DFT results

| formula | system | method | remark | C_Q(⁷¹Ga) [MHz] |
|---|---|---|---|---|
| amorphous phase of In-Ga-Zn-O with 1:4:1 cation stoichiometry | Ga atom (bonded to 4 O at 1.82 to 1.86 Å) (the highest in coupling of 3 such), defect-free, quenched sample 5 | HSE06 on r²SCAN geometries | such values missed their lab check; a learned potential made the glass | 14.9 |